First-principles data

crystal	space group	theory	calculated band gap [eV]
Cs3PdSb	Cmcm	HSE06	0.18
ScHf₃Ni₂Si₄	Cm	r2SCAN	0.00
KLi₂BSe₃	P2₁/m	PBE	2.60
Sr₂FeO₃F	P4/nmm	PBE	1.09